Computed values

Q: What does HSE06 give for PbSn2O4 [P42/mbc] (remark: doubtful: it includes the strain energy of another functional's geometry)?
A: The formation energy referenced to the P42/mbc phases of Pb3O4 and Sn3O4 is 252.8 meV per atom.